DFT results

At the DFT-r2SCAN level, Y4Mn3Al5 (P-6m2) shows a density of 4.50 g cm⁻³, an E_compound − E_competing phases of 52 meV atom⁻¹, an atomisation energy per atom of 4.07 eV atom⁻¹ and a total DOS at the Fermi energy of 0.71 per eV per atom.
At the r²SCAN+rVV10 level, LaPtPO (P4/nmm) shows a density of 8.87 g cm⁻³, an E_compound − E_competing phases of 79 meV atom⁻¹, an atomisation energy per atom of 6.30 eV atom⁻¹ and a total DOS at the Fermi energy of 0.32 per eV per atom.
According to DFT-r2SCAN, Mg₇B (R3̄m) has a density of 1.88 g cm⁻³, an E_compound − E_competing phases of 8 meV atom⁻¹, an atomisation energy per atom of 2.30 eV atom⁻¹ and a total DOS at the Fermi energy of 0.34 per eV per atom.
At the DFT-r2SCAN level, Zr₃O (P6₂22) shows a density of 6.69 g cm⁻³, an E_compound − E_competing phases of 19 meV atom⁻¹, an atomisation energy per atom of 6.48 eV atom⁻¹ and a total DOS at the Fermi energy of 0.64 per eV per atom.